Calculated properties

Q: What does DFT (r2SCAN) give for CaVO(AsO4) in P21?
A: The effective density of valence states at 300 K is 2.5e+20 per cm³ and the distance to the next valence band of its spin is 0.00 eV.

Task: estimate the r2SCAN+U+rVV10 result for MnHF5 in C2/c, no. 15.
Answer: effective density of valence states at 300 K 2.7e+20 per cm³, distance to the next valence band of its spin 0.03 eV and distance to the valence top of the other spin 0.56 eV

Task: estimate the r2SCAN+U result for Li2Mn2OF6 in P-1.
Answer: effective density of valence states at 300 K 6.1e+20 per cm³, distance to the next valence band of its spin 0.05 eV and distance to the valence top of the other spin 1.61 eV

Q: What does r2SCAN+rVV10 give for GaNb4Te6Se2 in Imm2?
A: The effective density of valence states at 300 K is 7.4e+19 per cm³, the distance to the next valence band of its spin is 0.22 eV and the distance to the valence top of the other spin is 0.19 eV.

Q: What does DFT (r2SCAN) give for Cr2CdSe3S in Imm2, no. 44?
A: The effective density of valence states at 300 K is 1.5e+20 per cm³, the distance to the next valence band of its spin is 0.00 eV and the distance to the valence top of the other spin is 0.09 eV.

Q: What does r2SCAN+U give for Cr2NbV3P6O24 in P1, no. 1?
A: The effective density of valence states at 300 K is 7.7e+20 per cm³, the distance to the next valence band of its spin is 0.52 eV and the distance to the valence top of the other spin is 0.44 eV.

Task: estimate the r2SCAN+U+rVV10 result for V2OF7 in Cm.
Answer: effective density of valence states at 300 K 1.7e+21 per cm³, distance to the next valence band of its spin 1.94 eV and distance to the valence top of the other spin 2.04 eV

Task: estimate the r2SCAN+rVV10 result for NpPr3K4S8 in R-3m, no. 166.
Answer: effective density of valence states at 300 K 1.2e+20 per cm³, distance to the next valence band of its spin 0.00 eV and distance to the valence top of the other spin 1.68 eV

Q: What does DFT (r2SCAN) give for Cr4InNaS8 in F-43m, no. 216?
A: The effective density of valence states at 300 K is 7.4e+20 per cm³, the distance to the next valence band of its spin is 0.00 eV and the distance to the valence top of the other spin is 0.24 eV.

Task: estimate the r2SCAN+rVV10 result for EuAg2Te2 in P-3m1.
Answer: effective density of valence states at 300 K 5.3e+19 per cm³, distance to the next valence band of its spin 0.00 eV and distance to the valence top of the other spin 1.13 eV

Task: estimate the r2SCAN+U result for VCuFrF6 in Imma, no. 74.
Answer: effective density of valence states at 300 K 2.8e+20 per cm³, distance to the next valence band of its spin 0.07 eV and distance to the valence top of the other spin 0.77 eV

Q: What does r2SCAN+U give for KTi(SO4)2·H2O in P2_1/m, no. 11?
A: The effective density of valence states at 300 K is 1.2e+21 per cm³, the distance to the next valence band of its spin is 0.00 eV and the distance to the valence top of the other spin is 2.02 eV.

Q: What does r2SCAN+U+rVV10 give for Tl2MnUCl8 in P2/m?
A: The effective density of valence states at 300 K is 4.4e+20 per cm³, the distance to the next valence band of its spin is 0.06 eV and the distance to the valence top of the other spin is 1.00 eV.

Q: What does r2SCAN+U give for PuCeK2O4 in P2/m, no. 10?
A: The effective density of valence states at 300 K is 2e+21 per cm³ and the distance to the next valence band of its spin is 0.00 eV.

Q: What does r2SCAN+U give for K2MnSO4F3 in P2_1/c, no. 14?
A: The effective density of valence states at 300 K is 3.1e+20 per cm³, the distance to the next valence band of its spin is 0.00 eV and the distance to the valence top of the other spin is 0.38 eV.

Q: What does r2SCAN+U give for LiTl2MnF6 in I4/mmm?
A: The effective density of valence states at 300 K is 1e+20 per cm³, the distance to the next valence band of its spin is 0.06 eV and the distance to the valence top of the other spin is 0.15 eV.

Q: What does DFT (r2SCAN) give for RuP3O9 in P-1, no. 2?
A: The effective density of valence states at 300 K is 6.4e+20 per cm³, the distance to the next valence band of its spin is 0.11 eV and the distance to the valence top of the other spin is 0.05 eV.

Task: estimate the DFT (r2SCAN) result for CaEu2(BO3)2 in C2/m.
Answer: effective density of valence states at 300 K 1.3e+21 per cm³ and distance to the next valence band of its spin 0.00 eV

Task: estimate the r2SCAN+U result for Rb2Nb6VCl18 in R-3.
Answer: effective density of valence states at 300 K 2.2e+20 per cm³, distance to the next valence band of its spin 0.16 eV and distance to the valence top of the other spin 0.01 eV

Q: What does r2SCAN+U give for Co9Ba2O14 in R-3, no. 148?
A: The effective density of valence states at 300 K is 7.4e+20 per cm³, the distance to the next valence band of its spin is 0.00 eV and the distance to the valence top of the other spin is 0.10 eV.

Task: estimate the r2SCAN+rVV10 result for TaMnTl6S8 in P-43m, no. 215.
Answer: effective density of valence states at 300 K 9.1e+18 per cm³, distance to the next valence band of its spin 0.00 eV and distance to the valence top of the other spin 1.54 eV

Q: What does r2SCAN+U give for Na3CoC2O6Cl in Fd-3, no. 203?
A: The effective density of valence states at 300 K is 9.5e+20 per cm³, the distance to the next valence band of its spin is 0.00 eV and the distance to the valence top of the other spin is 0.18 eV.

Q: What does DFT (r2SCAN) give for NbAm2ScO7 in Imma, no. 74?
A: The effective density of valence states at 300 K is 3.6e+19 per cm³, the distance to the next valence band of its spin is 0.11 eV and the distance to the valence top of the other spin is 2.17 eV.

Task: estimate the r2SCAN+U+rVV10 result for MoBr2Cl3 in P-1, no. 2.
Answer: effective density of valence states at 300 K 1.4e+20 per cm³, distance to the next valence band of its spin 0.10 eV and distance to the valence top of the other spin 0.46 eV

Task: estimate the r2SCAN+U result for CuFe5P6O24 in R3, no. 146.
Answer: effective density of valence states at 300 K 4e+20 per cm³, distance to the next valence band of its spin 0.01 eV and distance to the valence top of the other spin 0.02 eV

Task: estimate the DFT (r2SCAN) result for cesium sodium hexacyanoferrate(III) in P2_1/c, no. 14.
Answer: effective density of valence states at 300 K 5.7e+20 per cm³, distance to the next valence band of its spin 0.00 eV and distance to the valence top of the other spin 0.60 eV

Task: estimate the r2SCAN+U result for MnZnCa2O5 in Cmc2_1, no. 36.
Answer: effective density of valence states at 300 K 5.1e+19 per cm³, distance to the next valence band of its spin 0.07 eV and distance to the valence top of the other spin 0.13 eV

Q: What does r2SCAN+U give for NiCoCm2O6 in R-3, no. 148?
A: The effective density of valence states at 300 K is 8.6e+19 per cm³, the distance to the next valence band of its spin is 0.05 eV and the distance to the valence top of the other spin is 0.26 eV.

Task: estimate the DFT (r2SCAN) result for Np2FrO6 in P-1, no. 2.
Answer: effective density of valence states at 300 K 1.1e+21 per cm³, distance to the next valence band of its spin 0.26 eV and distance to the valence top of the other spin 0.05 eV

Q: What does r2SCAN+rVV10 give for PuNp2K3S6 in C2/m, no. 12?
A: The effective density of valence states at 300 K is 1.6e+20 per cm³, the distance to the next valence band of its spin is 0.02 eV and the distance to the valence top of the other spin is 2.12 eV.

Task: estimate the DFT (r2SCAN) result for NaCuPuS3 in Cmcm.
Answer: effective density of valence states at 300 K 8.5e+19 per cm³, distance to the next valence band of its spin 0.18 eV and distance to the valence top of the other spin 0.48 eV

Q: What does r2SCAN+rVV10 give for GdK3Cl6 in R-3, no. 148?
A: The effective density of valence states at 300 K is 1e+20 per cm³, the distance to the next valence band of its spin is 0.02 eV and the distance to the valence top of the other spin is 0.13 eV.